Simulation summary

TbS2 (space group P2_1/c), mobile electrons
functional: DFT-HSE06
thermoelectric power (TEP) at 300 K with doping of 1e+18 per cubic centimetre: -364 uV/K
thermoelectric power (TEP) at 300 K with doping of 1e+19 per cubic centimetre: -177 uV/K
thermoelectric power (TEP) at 300 K with doping of 1e+20 per cubic centimetre: -50 uV/K

Be2PN3 (space group Cmc21), holes
functional: HSE06 with spin–orbit coupling
thermoelectric power (TEP) at 300 K with doping of 1e+18 per cubic centimetre: 547 uV/K
thermoelectric power (TEP) at 300 K with doping of 1e+19 per cubic centimetre: 350 uV/K
thermoelectric power (TEP) at 300 K with doping of 1e+20 per cubic centimetre: 168 uV/K
thermoelectric power (TEP) at 300 K with doping of 1e+21 per cubic centimetre: 68 uV/K

In7Te10 (space group R32), free holes
functional: r2SCAN with spin–orbit coupling
remark: The undoped crystal's own electrons and holes change the coefficient by 10 μV/K or more up to 10¹⁸ per cm³ at 900 K, and the second set's often at heavier doping and lower temperature too. Those values hang on the gap, and on giving electrons and holes the same relaxation time. r2SCAN usually makes a gap too narrow. In the DFT code and without spin-orbit coupling, HSE06 gives these bands a gap of 1.72 eV
thermoelectric power (TEP) at 300 K with doping of 1e+18 per cubic centimetre: 598 uV/K
thermoelectric power (TEP) at 300 K with doping of 1e+19 per cubic centimetre: 400 uV/K
thermoelectric power (TEP) at 300 K with doping of 1e+20 per cubic centimetre: 209 uV/K
thermoelectric power (TEP) at 300 K with doping of 1e+21 per cubic centimetre: 11 uV/K

Ba4ZrTi3O12 (space group I4mm), free holes
functional: r2SCAN with spin–orbit coupling
thermoelectric power (TEP) at 300 K with doping of 1e+18 per cubic centimetre: 642 uV/K
thermoelectric power (TEP) at 300 K with doping of 1e+19 per cubic centimetre: 444 uV/K
thermoelectric power (TEP) at 300 K with doping of 1e+20 per cubic centimetre: 252 uV/K
thermoelectric power (TEP) at 300 K with doping of 1e+21 per cubic centimetre: 84 uV/K

BaCa2Bi2 (space group P-3m1), mobile electrons
functional: HSE06 with spin–orbit coupling
thermoelectric power (TEP) at 300 K with doping of 1e+18 per cubic centimetre: -526 uV/K
thermoelectric power (TEP) at 300 K with doping of 1e+19 per cubic centimetre: -330 uV/K
thermoelectric power (TEP) at 300 K with doping of 1e+20 per cubic centimetre: -152 uV/K
thermoelectric power (TEP) at 300 K with doping of 1e+21 per cubic centimetre: -39 uV/K

KTl (space group P6_3/mmc), mobile electrons
functional: r2SCAN with spin–orbit coupling
remark: The undoped crystal's own electrons and holes change the coefficient by 10 μV/K or more up to 10¹⁹ per cm³ at 300 K, up to 10²⁰ at 600 K and up to 10²⁰ at 900 K, and the second set's often at heavier doping and lower temperature too. Those values, of which some even have their sign reversed, hang on the overlap, and on giving electrons and holes the same relaxation time. r2SCAN can close a real gap. HSE06 gives these bands no gap
thermoelectric power (TEP) at 300 K with doping of 1e+18 per cubic centimetre: 20 uV/K
thermoelectric power (TEP) at 300 K with doping of 1e+19 per cubic centimetre: -18 uV/K
thermoelectric power (TEP) at 300 K with doping of 1e+20 per cubic centimetre: -78 uV/K
thermoelectric power (TEP) at 300 K with doping of 1e+21 per cubic centimetre: -63 uV/K

LiMg2Tl (space group Fm-3m), free holes
functional: HSE06 with spin–orbit coupling
thermoelectric power (TEP) at 300 K with doping of 1e+18 per cubic centimetre: -7 uV/K
thermoelectric power (TEP) at 300 K with doping of 1e+19 per cubic centimetre: -7 uV/K
thermoelectric power (TEP) at 300 K with doping of 1e+20 per cubic centimetre: -7 uV/K
thermoelectric power (TEP) at 300 K with doping of 1e+21 per cubic centimetre: -2 uV/K

PaCl5 (space group C2/c), mobile electrons
functional: r2SCAN with spin–orbit coupling
remark: The electrons are so heavy that they may hop rather than move in bands, which the calculation assumes
thermoelectric power (TEP) at 300 K with doping of 1e+18 per cubic centimetre: -779 uV/K
thermoelectric power (TEP) at 300 K with doping of 1e+19 per cubic centimetre: -580 uV/K
thermoelectric power (TEP) at 300 K with doping of 1e+20 per cubic centimetre: -381 uV/K
thermoelectric power (TEP) at 300 K with doping of 1e+21 per cubic centimetre: -173 uV/K

GeAs2 (space group Pbam), electrons
functional: HSE06 with spin–orbit coupling
thermoelectric power (TEP) at 300 K with doping of 1e+18 per cubic centimetre: -374 uV/K
thermoelectric power (TEP) at 300 K with doping of 1e+19 per cubic centimetre: -201 uV/K
thermoelectric power (TEP) at 300 K with doping of 1e+20 per cubic centimetre: -103 uV/K
thermoelectric power (TEP) at 300 K with doping of 1e+21 per cubic centimetre: -41 uV/K

Sr5Ge2N6 (space group C2/c), electrons
functional: HSE06 with spin–orbit coupling
thermoelectric power (TEP) at 300 K with doping of 1e+18 per cubic centimetre: -339 uV/K
thermoelectric power (TEP) at 300 K with doping of 1e+19 per cubic centimetre: -156 uV/K
thermoelectric power (TEP) at 300 K with doping of 1e+20 per cubic centimetre: -44 uV/K

Ru2ZrSi (space group Fm-3m), holes
functional: HSE06 with spin–orbit coupling
thermoelectric power (TEP) at 300 K with doping of 1e+18 per cubic centimetre: 345 uV/K
thermoelectric power (TEP) at 300 K with doping of 1e+19 per cubic centimetre: 164 uV/K
thermoelectric power (TEP) at 300 K with doping of 1e+20 per cubic centimetre: 59 uV/K

TeSe2O6 (space group P21/c), holes
functional: HSE06 with spin–orbit coupling
thermoelectric power (TEP) at 300 K with doping of 1e+18 per cubic centimetre: 520 uV/K
thermoelectric power (TEP) at 300 K with doping of 1e+19 per cubic centimetre: 324 uV/K
thermoelectric power (TEP) at 300 K with doping of 1e+20 per cubic centimetre: 149 uV/K
thermoelectric power (TEP) at 300 K with doping of 1e+21 per cubic centimetre: 32 uV/K

HoTe3 (space group Cmcm), mobile electrons
functional: r2SCAN with spin–orbit coupling
remark: The undoped crystal's own electrons and holes change the coefficient by 10 μV/K or more up to 10²¹ per cm³ at 300 K, up to 10²¹ at 600 K and up to 10²¹ at 900 K, and the second set's often at heavier doping and lower temperature too. Those values hang on the overlap, and on giving electrons and holes the same relaxation time. r2SCAN can close a real gap
thermoelectric power (TEP) at 300 K with doping of 1e+18 per cubic centimetre: -4 uV/K
thermoelectric power (TEP) at 300 K with doping of 1e+19 per cubic centimetre: -4 uV/K
thermoelectric power (TEP) at 300 K with doping of 1e+20 per cubic centimetre: -3 uV/K
thermoelectric power (TEP) at 300 K with doping of 1e+21 per cubic centimetre: -2 uV/K

Sn2P2S6 (space group Pc), free holes
functional: HSE06 with spin–orbit coupling
thermoelectric power (TEP) at 300 K with doping of 1e+18 per cubic centimetre: 632 uV/K
thermoelectric power (TEP) at 300 K with doping of 1e+19 per cubic centimetre: 434 uV/K
thermoelectric power (TEP) at 300 K with doping of 1e+20 per cubic centimetre: 241 uV/K
thermoelectric power (TEP) at 300 K with doping of 1e+21 per cubic centimetre: 85 uV/K

Si2Se3S (space group Cm), mobile electrons
functional: r2SCAN with spin–orbit coupling
thermoelectric power (TEP) at 300 K with doping of 1e+18 per cubic centimetre: -486 uV/K
thermoelectric power (TEP) at 300 K with doping of 1e+19 per cubic centimetre: -291 uV/K
thermoelectric power (TEP) at 300 K with doping of 1e+20 per cubic centimetre: -117 uV/K
thermoelectric power (TEP) at 300 K with doping of 1e+21 per cubic centimetre: -32 uV/K

CaTeO4 (space group Pbcn), free holes
functional: r2SCAN with spin–orbit coupling
remark: The holes are so heavy that they may hop rather than move in bands, which the calculation assumes
thermoelectric power (TEP) at 300 K with doping of 1e+18 per cubic centimetre: 713 uV/K
thermoelectric power (TEP) at 300 K with doping of 1e+19 per cubic centimetre: 515 uV/K
thermoelectric power (TEP) at 300 K with doping of 1e+20 per cubic centimetre: 319 uV/K
thermoelectric power (TEP) at 300 K with doping of 1e+21 per cubic centimetre: 141 uV/K

SrGe2O5 (space group C2/c), free holes
functional: HSE06 with spin–orbit coupling
thermoelectric power (TEP) at 300 K with doping of 1e+18 per cubic centimetre: 714 uV/K
thermoelectric power (TEP) at 300 K with doping of 1e+19 per cubic centimetre: 516 uV/K
thermoelectric power (TEP) at 300 K with doping of 1e+20 per cubic centimetre: 320 uV/K
thermoelectric power (TEP) at 300 K with doping of 1e+21 per cubic centimetre: 137 uV/K

Ba5As2O2 (space group Ima2), free holes
functional: HSE06 with spin–orbit coupling
thermoelectric power (TEP) at 300 K with doping of 1e+18 per cubic centimetre: 603 uV/K
thermoelectric power (TEP) at 300 K with doping of 1e+19 per cubic centimetre: 405 uV/K
thermoelectric power (TEP) at 300 K with doping of 1e+20 per cubic centimetre: 211 uV/K
thermoelectric power (TEP) at 300 K with doping of 1e+21 per cubic centimetre: 43 uV/K

Ca4Sb2S (space group I-42d), electrons
functional: r2SCAN with spin–orbit coupling
remark: The undoped crystal's own electrons and holes change the coefficient by 10 μV/K or more up to 10¹⁸ per cm³ at 900 K, and the second set's often at heavier doping and lower temperature too. Those values hang on the gap, and on giving electrons and holes the same relaxation time. r2SCAN usually makes a gap too narrow. HSE06 gives these bands a gap of 1.60 eV
thermoelectric power (TEP) at 300 K with doping of 1e+18 per cubic centimetre: -575 uV/K
thermoelectric power (TEP) at 300 K with doping of 1e+19 per cubic centimetre: -380 uV/K
thermoelectric power (TEP) at 300 K with doping of 1e+20 per cubic centimetre: -212 uV/K
thermoelectric power (TEP) at 300 K with doping of 1e+21 per cubic centimetre: -110 uV/K

Ag2CuPTe4 (space group I-4), electrons
functional: HSE06 with spin–orbit coupling
thermoelectric power (TEP) at 300 K with doping of 1e+18 per cubic centimetre: -434 uV/K
thermoelectric power (TEP) at 300 K with doping of 1e+19 per cubic centimetre: -240 uV/K
thermoelectric power (TEP) at 300 K with doping of 1e+20 per cubic centimetre: -87 uV/K
thermoelectric power (TEP) at 300 K with doping of 1e+21 per cubic centimetre: -35 uV/K

La2OTe2 (space group Ibam), free holes
functional: r2SCAN with spin–orbit coupling
remark: The undoped crystal's own electrons and holes change the coefficient by 10 μV/K or more up to 10¹⁸ per cm³ at 600 K and up to 10¹⁹ at 900 K, and the second set's often at heavier doping and lower temperature too. Those values, of which some even have their sign reversed, hang on the gap, and on giving electrons and holes the same relaxation time. r2SCAN usually makes a gap too narrow. HSE06 gives these bands a gap of 0.59 eV
thermoelectric power (TEP) at 300 K with doping of 1e+18 per cubic centimetre: 398 uV/K
thermoelectric power (TEP) at 300 K with doping of 1e+19 per cubic centimetre: 209 uV/K
thermoelectric power (TEP) at 300 K with doping of 1e+20 per cubic centimetre: 71 uV/K
thermoelectric power (TEP) at 300 K with doping of 1e+21 per cubic centimetre: 29 uV/K

C12H6N4O2Zn (space group Pc), free holes
functional: r2SCAN with spin–orbit coupling
thermoelectric power (TEP) at 300 K with doping of 1e+18 per cubic centimetre: 593 uV/K
thermoelectric power (TEP) at 300 K with doping of 1e+19 per cubic centimetre: 394 uV/K
thermoelectric power (TEP) at 300 K with doping of 1e+20 per cubic centimetre: 200 uV/K
thermoelectric power (TEP) at 300 K with doping of 1e+21 per cubic centimetre: 43 uV/K

CaSnV2O8 (space group C2/m), mobile electrons
functional: HSE06 with spin–orbit coupling
thermoelectric power (TEP) at 300 K with doping of 1e+18 per cubic centimetre: -705 uV/K
thermoelectric power (TEP) at 300 K with doping of 1e+19 per cubic centimetre: -506 uV/K
thermoelectric power (TEP) at 300 K with doping of 1e+20 per cubic centimetre: -310 uV/K
thermoelectric power (TEP) at 300 K with doping of 1e+21 per cubic centimetre: -128 uV/K

SrLa2O4 (space group Cmcm), free holes
functional: r2SCAN with spin–orbit coupling
thermoelectric power (TEP) at 300 K with doping of 1e+18 per cubic centimetre: 735 uV/K
thermoelectric power (TEP) at 300 K with doping of 1e+19 per cubic centimetre: 537 uV/K
thermoelectric power (TEP) at 300 K with doping of 1e+20 per cubic centimetre: 340 uV/K
thermoelectric power (TEP) at 300 K with doping of 1e+21 per cubic centimetre: 150 uV/K